tetragonal lanthanum yttrium antimonide La$_3$YSb$_2$ (space group P$\bar{4}$m2) by r2SCAN+rVV10 => magnetic moment per atom 0.08 μB per atom
monoclinic CaAl$_2$GeO$_6$ (space group C2) by r2SCAN => magnetic moment per atom 0.00 μB per atom
Ac2AsBr2 (space group P-3m1, #164) by vdW-DF3-opt2 => magnetic moment per atom 0.00 μB per atom
orthorhombic thorium molybdenum boride ThMoB$_4$ (space group Cmmm) by r2SCAN (remark: the magnetic order is undecided) => magnetic moment per atom 0.06 μB per atom
trigonal ScZr$_2$Po$_6$ (space group P$\bar{3}$1m) by r2SCAN+rVV10 => magnetic moment per atom 0.00 μB per atom
rock-salt barium monoselenide by r2SCAN+rVV10 => magnetic moment per atom 0.00 μB per atom
Nb3Se2S4 (space group P-6m2) by PBE => magnetic moment per atom 0.00 μB per atom
CF-type calcium monoaluminate by r2SCAN => magnetic moment per atom 0.00 μB per atom